Computed values

| Formula | Symmetry | System | Theory | Remark | Result |
|---|---|---|---|---|---|
| 2H-niobium(IV) sulfide | - | Nb-site Pd, 1 in every 8 substituted | vdW-DF-cx | - | density of states within about 0.4 eV of the Fermi level 0.518 states/eV per atom |
| In3Te | R-3m | neutral H interstitial, 28-atom cell | PBEsol | - | density of states within about 0.4 eV of the Fermi level 0.394 states/eV per atom |
| TiMn3Ir2Al2 | P-4m2 | Co substituting for Mn (14-fold site), 1 in 12 | BEEF-vdW | doubtful | density of states within about 0.4 eV of the Fermi level 0.527 states/eV per atom; spin polarisation near the Fermi level 75.48 %; net spin moment of the cell 6.109 μB; largest spin moment on one atom 2.784 μB |
| YRuPdSi2 (yttrium ruthenium palladium silicide) | No. 119 | - | HSE06 | - | density of states within about 0.4 eV of the Fermi level 0.307 states/eV per atom |
| intermetallic TiTaRu2 | No. 65 | neutral vacancy on the Ru sublattice (8-fold site), 24 atoms per supercell | AM05 | - | density of states within about 0.4 eV of the Fermi level 0.750 states/eV per atom |
| Ti3Cu2O (titanium copper oxide) | No. 213 | - | LDA | - | density of states within about 0.4 eV of the Fermi level 0.944 states/eV per atom |
| intermetallic NbRu5NiAl5 | No. 119 | neutral vacancy on the Al sublattice (site 1 of 3), 24 atoms per supercell | PBEsol | - | density of states within about 0.4 eV of the Fermi level 0.661 states/eV per atom |
| Ca5Y3S8 | R-3m | neutral Ca vacancy (site 2 of 3), 32-atom cell | PBEsol | - | density of states within about 0.4 eV of the Fermi level 0.228 states/eV per atom |
| CaRh3O4 (calcium rhodium oxide) | No. 223 | - | r2SCAN | - | density of states within about 0.4 eV of the Fermi level 0.819 states/eV per atom |
| TiMoSi2C4 | No. 156 | neutral vacancy on the Si sublattice (site 2 of 2), 32 atoms per supercell | HSE06 | - | density of states within about 0.4 eV of the Fermi level 0.171 states/eV per atom |
| NiNbP2 | P63/mmc | Ta substituting for Nb, 1 in 8 | r2SCAN | - | density of states within about 0.4 eV of the Fermi level 0.385 states/eV per atom |
| cubic Laves phase NbCr2 | - | Cr-site Fe, 1 in every 16 substituted | HSE06 | - | density of states within about 0.4 eV of the Fermi level 0.663 states/eV per atom |